Calculated properties

Task: estimate the MACE-MPA-0 (machine-learned potential) result for a neutral Sb_Ge center (site 1 of 2) in monoclinic Ge2Sb2Te5 (space group Cm) (36-atom simulation cell, with respect to the elemental phases).
Answer: defect formation energy 0.0 eV

Task: estimate the optB86b-vdW result for a neutral As_Al center (next to 1 As and 3 P) in rhombohedral ordered AlP0.5As0.5 (space group R3m) (28-atom simulation cell, with respect to the elemental phases) (remark: doubtful: it includes the strain energy of another functional's geometry).
Answer: defect formation energy 2.6 eV

Task: estimate the DFT (PBEsol) result for a neutral In_Al center in tetragonal ordered In0.25Ga0.25Al0.5N (space group P-42m) (32-atom simulation cell, with respect to the elemental phases).
Answer: defect formation energy 3.1 eV

Q: What does DFT (PBEsol) give for a neutral V-on-Ti antisite in TiVO4 (space group Cmmm) (24-atom cell, from the pure elements)?
A: The defect formation energy is 1.9 eV.

Task: estimate the DFT (PBEsol) result for a neutral V_Ge center in rhombohedral Co3NiGeSi3 (space group R3) (32-atom simulation cell, with respect to the elemental phases).
Answer: defect formation energy 1.0 eV

Q: What does DFT (PBEsol) give for a neutral Ga_P center (site 2 of 5) in monoclinic ordered In0.8Ga0.2P (space group Cm) (30-atom simulation cell, with respect to the elemental phases) (remark: doubtful)?
A: The defect formation energy is 2.1 eV.

Q: What does DFT (PBE) give for a neutral V_Re center in tetragonal ordered NaReAs0.5P0.5 (space group P4mm) ((001) biaxial strain ε = +3%, 24-atom cell, relative to the pure elements)?
A: The defect formation energy is -0.3 eV.

Task: estimate the DFT-LDA result for a neutral V_In center in trigonal ordered In0.25Ga0.75Se (space group P3m1) ((0001) biaxial strain ε = -1%, 32-atom cell, relative to the pure elements) (remark: doubtful: it includes the strain energy of another functional's geometry).
Answer: defect formation energy 3.0 eV

Q: What does PET-OMat-S (machine-learned potential) give for a neutral V_F center in rutile MgF2 (space group P42/mnm) (24-atom cell, Mg-rich growth conditions)?
A: The defect formation energy is 1.6 eV.

Q: What does vdW-DF-cx give for a neutral V_Ti center in orthorhombic TiNbSi4 (space group Amm2) (30-atom simulation cell, with respect to the elemental phases) (remark: doubtful: it includes the strain energy of another functional's geometry)?
A: The defect formation energy is 2.3 eV.

Q: What does r2SCAN+rVV10 give for a neutral V_S center in rock-salt PbS (32-atom cell, Pb-rich growth conditions) (remark: doubtful: it includes the strain energy of another functional's geometry)?
A: The defect formation energy is 1.0 eV.

Q: What does r2SCAN meta-GGA give for a neutral V_O center (next to 1 Ir and 2 Mo) in orthorhombic IrMoO5 (space group Amm2) (28-atom simulation cell, with respect to the elemental phases) (remark: doubtful: it includes the strain energy of another functional's geometry)?
A: The defect formation energy is 3.5 eV.

Task: estimate the DFT (PBE) result for a neutral O_i center in rhombohedral GaP (space group R-3m) (28-atom cell, Ga-rich growth conditions) (remark: doubtful: it includes the strain energy of another functional's geometry).
Answer: defect formation energy -0.7 eV

Q: What does DFT (PBE) give for a neutral S-on-Cu antisite in sulvanite-type Cu3TaS4 (space group P-43m) (32-atom cell, from the pure elements)?
A: The defect formation energy is 1.6 eV.

Task: estimate the PET-MAD-S 1.6 (machine-learned potential) result for a neutral Te-on-Sb antisite (site 2 of 3) in BiSb3Te6 (space group Cm) (30-atom cell, from the pure elements) (remark: doubtful: it includes the strain energy of another functional's geometry).
Answer: defect formation energy 0.9 eV

Q: What does r2SCAN meta-GGA give for a neutral As_Ni center in nickeline (NiAs) (32-atom cell, Ni-rich growth conditions)?
A: The defect formation energy is 3.1 eV.

Q: What does MACE-MPA-0 (machine-learned potential) give for a neutral Cu_Ni center in cubic NiCuSi (space group F-43m) (24-atom simulation cell, with respect to the elemental phases)?
A: The defect formation energy is 0.6 eV.

Q: What does PET-MAD-S 1.6+D3(BJ) (machine-learned potential) give for a neutral Se_Te center in a sheet of ordered In0.5Ga0.5Se0.5Te0.5 (36-atom simulation cell, with respect to the elemental phases)?
A: The defect formation energy is -0.7 eV.

Task: estimate the r2SCAN meta-GGA result for a neutral O vacancy in a sheet of NbO2 (under +1% of biaxial strain in its plane, 36-atom cell, Nb-rich) (remark: doubtful: it includes the strain energy of another functional's geometry).
Answer: defect formation energy -0.7 eV

Task: estimate the r2SCAN meta-GGA result for a neutral Xe_i center in trigonal ordered Ge0.125Si0.875 (space group P3m1) (32-atom cell, Ge-rich growth conditions).
Answer: defect formation energy 8.4 eV

Task: estimate the r2SCAN meta-GGA result for a neutral Li interstitial in SiGe (space group P1) (32-atom cell, Ge-rich) (remark: doubtful: it includes the strain energy of another functional's geometry).
Answer: defect formation energy 0.4 eV

Task: estimate the DFT (PBE) result for a neutral V_Ni center in tetragonal RuNiAl2 (space group P4/mmm) (32-atom simulation cell, with respect to the elemental phases).
Answer: defect formation energy 1.4 eV

Q: What does PET-OMat-S+D3(BJ) (machine-learned potential) give for a neutral V_S center (site 5 of 5) in trigonal ordered W0.5Mo0.5S1.25Se0.75 (space group P3m1) (36-atom simulation cell, with respect to the elemental phases)?
A: The defect formation energy is 3.7 eV.

Task: estimate the r2SCAN meta-GGA result for a neutral Se_Te center (site 1 of 2) in monoclinic ordered GeS0.25Se0.25Te0.5 (space group Pm) (-1.5% biaxial epitaxial strain on (010) (ordered-phase indexing), 32-atom simulation cell, elemental phases as reference) (remark: doubtful: it includes the strain energy of another functional's geometry).
Answer: defect formation energy -0.5 eV